Calculated properties

- vertical heterostructure of anti-aligned WSe$_2$ (bottom, AbA) and MoSe$_2$ (top, CbC) monolayers, sites lettered from the bottom, anions in capitals, strained to a common lattice, in an applied vertical field D/ε0, positive upward, atoms held fixed: rev-vdW-DF2 (remark: not checked against measurements) out-of-plane electronic polarizability per area over ε0 (slope of the potential step against the field) 11.37 Å
- NH$_2$/NH-terminated β-Si$_3$N$_4$(0001) with 6.0 NH$_2$ nm⁻² and 6.0 NH nm⁻², F atom (in C5HF6O2, which has no bond to the surface; bonded to C; one of 6 alike) of reacted hexafluoroacetylacetone (enol) (split into C5HF6O2 (with no bond to the surface) and H (on N)), coverage 0.67 per nm²: r2SCAN ΔSCF on r2SCAN+rVV10 geometries (remark: its lab check passed, but had no case like this; other products may be lower) core-level F 1s binding energy (from the vacuum level of the adsorbate-free surface, calibrated to one measured line) 692.02 eV